Crystal; System; Functional; Remark; He ion energy at which the maximum energy transfer equals the threshold recoil energy [eV]; Ne ion energy at which the maximum energy transfer equals the threshold recoil energy [eV]; Ar ion energy at which the maximum energy transfer equals the threshold recoil energy [eV]; Kr ion energy at which the maximum energy transfer equals the threshold recoil energy [eV]; Xe ion energy at which the maximum energy transfer equals the threshold recoil energy [eV]; Knock-on threshold (incident electron energy) [keV]
(2×1) Si(100) dimer surface with NH2–dimer–H units, NH2 consistently on the same side of the row; recoil ejection of H from the surface, momentum imparted along the outward normal to H lying 0.89 Å below the uppermost atom and held to the surface by 1 H-Si bond, 1.18 nm² surface cell at 0 K; r2SCAN molecular dynamics; "this method missed its lab check on differences between elements' cohesive energies; from the kinematics of one elastic head-on hit from behind, so not a sputtering threshold"; 5.58; 19.8; 37.4; 76.4; 119; 1.65